First-principles data

clean monoclinic HfO2(001) slab, surface Hf atom (bonded to 4 O, and to Cl of the adsorbate; 0.8 Å below the adsorbate-free surface's top heavy atom) beside reacted Cl2 (split into Cl (on Hf) and Cl (on O)), 0.95 nm⁻² coverage by HSE06 ΔSCF on r2SCAN+rVV10 geometries (remark: its lab check passed, but had no case like this; the surface is metastable, as it has a lower form; its calibration, in a metal, may not carry over; other products may be lower; less sure for a transition metal in a compound) => Hf 4f7/2 binding energy (referenced to the vacuum level of the adsorbate-free surface, calibrated to one measured line) 22.05 eV
bare β-Si3N4(0001), surface Si atom (bonded to 3 N, and to O of the adsorbate; 0.2 Å below the adsorbate-free surface's top heavy atom; one of 2 alike) beside reacted hexafluoroacetylacetone (enol) (split into C5HF6O2 (on N and Si) and H (on N)), coverage 0.67 per nm² by PBEsol ΔSCF on r2SCAN+rVV10 geometries (remark: its lab check passed, but had no case like this; the surface is metastable, as it has a lower form; other products may be lower) => Si 2p3/2 binding energy (referenced to the vacuum level of the adsorbate-free surface, calibrated to one measured line) 107.51 eV, Si 2p3/2 binding energy shift relative to the substrate peak 0.79 eV
monolayer MoS2 with an areal density of 1.4 nm⁻² of F substituted on the S sublattice, recoil ejection of F from the surface, 5.063 eV F recoil perpendicular to and away from the surface, site 0.27 Å below the outermost atom, 3 F–Mo surface bonds, cell area 1.40 nm², 0 K, one run by r2SCAN molecular dynamics (remark: the fragment may still share charge with the slab where its flight was stopped) => spin moment inside the atomic spheres of the fluorine at 7.73 fs 0.00 μ_B, spin moment inside the atomic spheres of the fluorine at 16.59 fs 0.09 μ_B, spin moment inside the atomic spheres of the fluorine at 25.3 fs 0.20 μ_B, spin moment inside the atomic spheres of the fluorine at 37.49 fs 0.33 μ_B, spin moment inside the atomic spheres of the fluorine at 51.49 fs 0.40 μ_B, spin moment inside the atomic spheres of the fluorine at 64.27 fs 0.44 μ_B
gaseous PdF(acac), name: (acetylacetonato)fluoropalladium by G0W0@ωB97X-D3(BJ)//ωB97X-D3(BJ) (remark: not checked against measurements) => BE of occupied level 25 (levels counted from the highest, degeneracies grouped) 32.3 eV, BE of occupied level 26 (levels counted from the highest, degeneracies grouped) 32.9 eV
MgZnO2 (Pmc21) with 3.12% of the O sites occupied by Cl (1.3×10²¹ cm⁻³), ordered alloy, periodic array of neutral dopants, site beside 2 Mg and 2 Zn, at the undoped r2SCAN lattice, site symmetry m, no spin-orbit coupling by LAK on r2SCAN geometries (remark: not checked against measurements; another form is close in energy, and other methods may prefer it) => relative band velocity at EF (doped/undoped, with the dopant-array band-folding correction) 0.99, spectral weight retained by the unfolded band at EF 98 %, contribution of chlorine orbitals to the band on the Fermi surface (FS) 1.6 %, fraction of the band on the replaced host atom prior to doping, at the Fermi surface 2.0 %
reaction SiH* → H* + Si* on Si-terminated Mo3Si(110) precovered with 5.9 O per nm², lateral cell area: 1.35 nm² by rev-vdW-DF2 (remark: this method missed its lab check on clean surfaces' barriers; the layer rearranges into a higher form than its reference, and a lower one may exist) => activation energy from the adsorbed reactant 0.47 eV, reverse activation barrier from the separately adsorbed products 0.35 eV, coverage-induced shift of the transition-state energy from its clean-surface value, both relative to the gas phase 0.35 eV
H_i in a-In-Sc-O (In:Sc = 5:1), hydroxyl O bridging two Sc at 2.17 and 2.26 Å and one In at 2.25 Å, 1.73 Å between H and the next-closest O, defect in the -1 state by r2SCAN meta-GGA (remark: a learned potential made the glass; this method's wavenumbers just missed their lab check) => O-H stretching vibration wavenumber without anharmonic correction 3085 1/cm, d_O-H 0.996 Å, Bader atomic charge of H 0.58 e
a-In–Ga–Zn–O with cation ratio In:Ga:Zn = 1:4:1, O atom (neighbours Ga at 1.91 Å (which has 5 O), Ga at 1.97 Å (5 O), In at 2.12 Å (6 O)), quenched structure 8, no defects, broadening of 1 eV, energy axis shifted so the ZnO peak matches experiment by r2SCAN with half a core hole (remark: not checked against measurements; a learned potential made the glass) => σ_peak (O K-edge absorption, 1st of 3 peaks) 1.29 Mb, σ_peak (O K-edge, 2nd of 3 peaks) 0.76 Mb, O K-edge XANES peak cross-section (peak 3 of 3) 0.80 Mb
dissociation of adsorbed (CH3)3CNH2 into adsorbed CH3C(CH2)(CH3)NH2 and H on Co(0001) by harmonic transition-state theory on r2SCAN+rVV10//rev-vdW-DF2 (remark: the same calculation in rev-vdW-DF2 missed its lab check on barriers) => decadic logarithm of the forward rate coefficient in s⁻¹ at 200 °C 3.9, decadic logarithm of the forward rate coefficient in s⁻¹ at 300 °C 5.4, decadic logarithm of the forward rate coefficient in s⁻¹ at 400 °C 6.4, base-10 logarithm of the per-site reverse rate constant in s⁻¹ at 300 °C and unit coverages 5.5, log10 of the reactive sticking probability at 300 °C -1.2
gallium zinc oxide (amorphous, 2 Ga per 1 Zn), Ga atom (bonded to 4 O; 3.72 Å from the defect) at interstitial H (charge +1; as a hydroxyl; nearest metals Ga at 2.2 Å, Ga at 2.4 Å, Ga at 2.6 Å, Ga at 3.1 Å and Zn at 3.3 Å) by HSE06 on r2SCAN geometries (remark: such values missed their lab check; a learned potential made the glass) => NQCC C_Q for Ga-71 25.3 MHz
gas-phase ion-pair formation e⁻ + TeCl(SMe) → TeCl⁻ + SMe⁺ (rearranged) + e⁻ by r2SCAN-D4//ωB97X-D3(BJ) (remark: not checked against measurements) => minimum energy thermochemically required for the reaction at 0 K 7.95 eV
intermediate species in Si–O bond rupture through attack of HF2⁻ on Si(OH)3-OSi(OH)2F (a molecular model of SiO2) in aqueous medium, 3 further explicit waters, etchant at 1 mol/L, associative path; at this point: adduct by ωB97M-V/SMD//B3LYP-D4 => Si-O WBO (bond to leaving group) 0.55, intrinsic atomic orbital (IAO) charge on the Si center 1.92 e, net atomic charge of the leaving O from IAO population analysis -1.04 e, Si-F WBO (newly formed bond) 0.46
TaI5·HN(CH3)2 adduct preceding gas-phase protolysis to Ta(N(CH3)2)I4 and HI, spin multiplicity 1 by ωB97X-D3(BJ) => entropy relative to the separated reactants at 298 K and 1 bar -181.2 J/(mol K), overall charge on the first reactant's atoms by Hirshfeld (stockholder) partitioning -0.18 e
gas-phase dissociation Co(EtCp)F⁻ → Co(EtCp)⁻ + F by ωB97M-V//ωB97X-D3(BJ) (remark: not checked against measurements) => energy of dissociation at 0 K 5.94 eV
amorphous SiO2 with 4.1 F per nm², etch step (*O)SiF3 + Cl(g) → *O• + SiClF3(g) (Cl• breaking the last Si-O back bond, from the Si side; once the site has reacted with 2 HF), at a site where one Si atom starts bonded to F at 1.56, F at 1.57, F at 1.57, O at 1.60 Å, 1.45 nm² cell by HSE06-D3(BJ)//r2SCAN+rVV10 with a CCSD(T) cluster correction (remark: not checked against measurements; one patch of a glass that a learned potential made; one site of one small amorphous model; the surface is metastable, as it has a lower form; without the halogen atom's spin-orbit coupling) => adsorption energy before reaction (negative if bound) -0.18 eV, overall reaction energy, separated reactants to separated products 1.82 eV, ΔE_rxn (separated reactants → adsorbed products, before desorption) 1.30 eV
amorphous In-Zn oxide (In:Zn = 1:3), O atom (bonded to 4 Zn; 3.47 Å from the defect) at interstitial H (charge -1; as H on metal; nearest metals Zn at 1.6 Å, Zn at 1.7 Å, Zn at 2.8 Å, Zn at 3.1 Å and Zn at 3.2 Å) by r2SCAN meta-GGA (remark: not checked against measurements; a learned potential made the glass; usually not the lowest form at this charge; includes a lasting rearrangement of the glass; without the cell's charged background, about 0.2 eV higher per unit of positive charge; with the core hole its sign may differ) => initial-state O 1s core-level binding energy shift relative to the O average in the defect-free film -0.03 eV, initial-state O 1s core-level shift (CLS) from the same atom's binding energy in the pristine structure -0.04 eV
gaseous Pd(OH)(hfac), name: (hexafluoroacetylacetonato)(hydroxo)palladium by ωB97M-V//ωB97X-D3(BJ) => contribution of palladium 4d atomic orbitals to the molecular orbital holding the excess electron in the relaxed anion 56 %, contribution of oxygen 2p atomic orbitals to the molecular orbital holding the excess electron in the relaxed anion 28 %, contribution of palladium 5s atomic orbitals to the molecular orbital holding the excess electron in the relaxed anion 6 %, contribution from outside the free atoms' occupied shells to the extra electron's orbital in the optimised anion 8 %, r.m.s. radius of the attached electron's orbital in the geometry-optimised anion 1.6 Å
(111) surface of silicon with every outermost atom terminated by a single hydrogen atom, etch step (*Si)GeBr3 + Br2(g) → *SiBr + GeBr4(g) (Br2 breaking the last Ge-Si back bond), 1.15 nm² slab model by HSE06-D3(BJ)//r2SCAN+rVV10 (remark: its k-points omit Γ, so the gap may be too wide) => calculated electronic gap of the starting thin slab model, counting surface states 1.85 eV, vacuum-aligned HOMO level of the starting slab -5.91 eV, slab LUMO energy vs. vacuum before the reaction step -4.06 eV, calculated E_LUMO − E_HOMO of the reacted thin slab (surface states counted, any gas product removed) 1.85 eV, slab HOMO energy vs. vacuum after reaction, with any gas-phase product removed -5.50 eV, bottom of the slab's unoccupied states relative to vacuum at the end of the step, with any evolved gas removed -3.65 eV
a single W adatom on Pt(111) with a quarter monolayer of N by RPBE (remark: the same calculation in r2SCAN+rVV10 missed its lab check on metal adatoms; the adatom is metastable, as it's lower once it enters or rearranges the surface; the added element's arrangement is assumed) => adsorption energy referenced to the isolated gas-phase atom (negative if bound) -6.335 eV
3C-SiC in F-43m, C on Si's site next to interstitial H, 3C polytype, charge +1, C3v symmetry, atom: the defect's H, with 1 C as neighbours by r2SCAN meta-GGA => highest single-atom vibrational wavenumber with all other atoms frozen 2873 1/cm, middle principal Einstein frequency of the atom with the rest of the lattice held fixed 766 1/cm, Einstein wavenumber along the softest principal axis (all other atoms fixed) 763 1/cm
Cu at the coincidence interface of Mo(110) with Si-terminated 3C-SiC(111), substituting on the most open Mo site, one solute atom per 0.84 nm², matched at 6:5 surface cells, rotated by 19.5°, SiC strained by 2.3% and 0.2% by r2SCAN meta-GGA (remark: not checked against measurements; an idealized interface, with no sites tried inside the SiC) => solute binding energy relative to a substitutional site in bulk Mo, negative if bound -0.40 eV
stack of two identically oriented GaS monolayers with a lateral offset midway between those of AbbA BccB and AbbA CaaC, under 8 GPa of vertical compressive stress, atomic planes lettered upward, capitals mark anions by optB86b-vdW (remark: not checked against measurements) => ΔE (ΔH) relative to AbbA BccB stacking 73.21 meV per unit cell, d_int (distance between the layers' facing atomic planes) 2.609 Å
amorphous Ga-Zn oxide (Ga:Zn = 5:1), O atom (bonded to 1 Ga and 2 Zn; 3.33 Å from the defect) at an O vacancy (charge 0; the missing O was bonded to 2 Ga and 1 Zn; nearest metals Ga at 1.2 Å, Ga at 1.6 Å, Zn at 2.5 Å, Ga at 3.1 Å and Ga at 3.3 Å) by r2SCAN meta-GGA (remark: such values missed their lab check; a learned potential made the glass) => oxygen-17 quadrupolar coupling C_Q 5.01 MHz, EFG asymmetry parameter η 0.46
Al1 N1, (Ga_Al + Vac_Al) complex, charge -1, spin 1, about C1 symmetry, nucleus: N with 3 Al at 1.87 to 1.89 Å, with the most spin by r2SCAN on HSE06 geometries => CQ(¹⁴N) 5.03 MHz, atomic spin population (Voronoi partitioning) 0.760 electrons
Ag in #225, Cl bound to a monovacancy, Cl coordinated by 12 Ag, vacancy formation energy included, Cl referenced to gas-phase Cl2 by r2SCAN+rVV10 on rescaled r2SCAN geometries (remark: not checked against measurements) => E_sol (no ZPE) -0.15 eV, ΔE_sol (with r2SCAN ZPE correction) -0.14 eV
wurtzite ZnO in P63mc, Tc on Zn's site, charge +1, spin 2, about Cs symmetry, nucleus: Zn with 4 O at 1.95 to 1.96 Å, 3.41 Å from the atom with the most spin, mean of 2 alike by DD-PBE0 on HSE06 geometries => eQV_zz/h (⁶⁷Zn) 6.40 MHz, atomic spin population (Voronoi partitioning) 0.010 electrons
a-In–Ga–Zn–O with cation ratio In:Ga:Zn = 1:2:1, O atom (bonded to 1 In and 2 Ga; 3.58 Å from the defect) at an O vacancy holding one H (charge +1; as H on metal; the missing O was bonded to 1 In, 1 Ga and 1 Zn; nearest metals Zn at 2.0 Å, Ga at 2.0 Å, In at 2.9 Å, Ga at 3.1 Å and Ga at 3.2 Å) by HSE06 on r2SCAN geometries (remark: such values missed their lab check; a learned potential made the glass; the sign means little, as η is near 1) => oxygen-17 quadrupolar coupling C_Q -3.94 MHz
non-crystalline ZrF4, ligand transfer F* + SiCl2(CH3)2 → Cl* + SiFCl(CH3)2, which hands Cl to a top Zr atom (originally bonded to 6 F), A = 1.39 nm² per surface cell by HSE06-D3(BJ)//r2SCAN+rVV10 (remark: not checked against measurements; one site of one small amorphous model) => adsorption energy before reaction (negative if bound) -0.57 eV, overall reaction energy, separated reactants to separated products -0.19 eV, ΔE_rxn (separated reactants → adsorbed products, before desorption) -0.84 eV, desorption energy of the gaseous reaction product 0.65 eV
bixbyite Y2O3, point defect Bi_Y, Y sublattice position coordinated by 6 O atoms, mean separation 2.28 Å, total spin magnetization 0 μB (charge state +2), 1 μB (charge state +1) by HISS (remark: one charge is never the lowest (negative U); such barriers missed their lab check, and real ones can be far lower) => Marcus barrier for electron capture in charge state +2 0.90 eV
ordered Hf0.5Zr0.5O2 in #7, (W_Hf + Vac_Zr) complex, polar orthorhombic phase, Hf and Zr in alternate (001) planes, charge -3, spin 1/2, about C1 symmetry, nucleus: Zr with 7 O at 2.04 to 2.25 Å, 3.47 Å from the atom with the most spin by DD-PBE0 on HSE06 geometries => atomic spin population (Voronoi partitioning) 0.004 electrons
Al(CH3)3Cl(ads) → Al(CH3)3(ads) + Cl(ads) on Al-terminated Ni2Al3(10-11) by harmonic transition-state theory on optB88-vdW//rev-vdW-DF2 (remark: the same calculation in rev-vdW-DF2 missed its lab check on barriers; the saddle has no imaginary mode on a rigid slab; an earlier saddle may be higher) => decadic logarithm of the forward rate coefficient in s⁻¹ at 200 °C 8.8, decadic logarithm of the forward rate coefficient in s⁻¹ at 300 °C 9.2, decadic logarithm of the forward rate coefficient in s⁻¹ at 400 °C 9.5, base-10 logarithm of the per-site reverse rate constant in s⁻¹ at 300 °C and unit coverages 7.0
polar Pca2₁ ZrO2 with cation-site fractions of 6.25% Sc and 3.12% W, fully relaxed, one Zr29Sc2WO64 SQS, uniform switching through the tetragonal P4_2/nmc structure by DFT-LDA (remark: not checked against measurements) => transition-state energy for polarization switching, relative to the initial polar state 36.4 meV per formula unit, ΔE(reversed − initial), same dopant site occupancy -1.2 meV per formula unit, ferroelectric polarization Ps along c, half of the total reversal 2P_s 56.3 μC/cm2